Simulation summary

rhombohedral Sc<sub>7</sub>Cl<sub>12</sub> in R-3, #148, Y-on-Sc substitution (6-fold site), 1-in-14 replacement
functional: r2SCAN
electronic density of states near the Fermi level (within about 0.4 eV): 0.702 states/eV per atom

La3Pt4Ga4 in Immm
functional: PET-MAD-S 1.6 (machine-learned potential)
Debye temperature Θ<sub>D</sub> from the average sound velocity: 152.3 K

VRu4Si3 in P4/mmm, neutral Si vacancy (site 1 of 3), 32-atom cell
functional: r2SCAN
electronic density of states near the Fermi level (within about 0.4 eV): 0.307 states/eV per atom
net spin magnetic moment per cell: 0.000 Bohr magnetons
largest single-site spin moment (m<sub>max</sub>): 0.000 Bohr magnetons

post-perovskite MgGeO3 in Cmcm, (110) surface, 5.4 Å film
functional: HISS+SOC
CBM depth below vacuum: 2.9 eV

merenskyite (PdTe<sub>2</sub>)
functional: rev-vdW-DF2
electronic density of states near the Fermi level (within about 0.4 eV): 0.479 states/eV per atom

hexagonal HfZr<sub>3</sub>N<sub>4</sub> in P-6m2, #187, Nb-on-Hf substitution, 1-in-4 replacement
functional: r2SCAN
cell length a: 3.165 angstrom
c: 10.95 angstrom
average distance from the impurity site to the 6 nearest atoms: 2.259 angstrom
relative change in mean atomic volume: -0.600 %

monoclinic V<sub>4</sub>W<sub>5</sub> in C2/m, #12, (010) facet, 8.6-Å-thick slab
functional: HSE03
electronic density of states near the Fermi level (within about 0.2 eV): 0.752 states/eV per atom

orthorhombic ZrSnSe<sub>4</sub> in Imm2, #44
functional: LDA
volume per atom: 23 Å^3/atom

tetragonal TiNb<sub>4</sub>Mo<sub>5</sub> in P4/mmm, #123
functional: PET-OMAD-S (machine-learned potential)
E<sub>form</sub>: -0.1 eV/atom

Nb5Te in Cmmm
functional: PBEsol
remark: without LO-TO splitting
ω<sub>max</sub>(Γ): 241 cm⁻¹

orthorhombic FeCo<sub>5</sub>Ni<sub>12</sub> in Cmmm, #65, (100) facet, 10.4-Å-thick slab
functional: HSE06
remark: doubtful: the cells may be in different spin or electronic states, so their differences needn't come from the stated change
net magnetization: 1.2 μ_B/atom

tetragonal CeTe<sub>2</sub> in P4/nmm, #129, neutral Te vacancy (5-fold site), cell size N<sub>atoms</sub> = 24
functional: PBEsol
mean outward NN displacement Δr around the defect: 0.094 angstrom
largest displacement magnitude among host-lattice atoms: 0.100 angstrom

tetragonal Ir<sub>4</sub>Rh<sub>4</sub>Ni in I4/mmm, #139, (110) facet, 11.3-Å-thick slab
functional: LDA
calculated band gap: 0.0 eV

orthorhombic SrLa<sub>7</sub> in Immm, #71
functional: vdW-DF2
remark: doubtful: it includes the strain energy of another functional's geometry
E<sub>form</sub>: 0.0 eV/atom

tetragonal La<sub>2</sub>Au<sub>4</sub>GaSi<sub>3</sub> in P-4m2, #115
functional: HSE06
electronic density of states near the Fermi level (within about 0.4 eV): 0.284 states/eV per atom

V5GaAl2 in I4/mmm, (100) surface, 7.3 Å film
functional: HISS
calculated band gap: 0.0 eV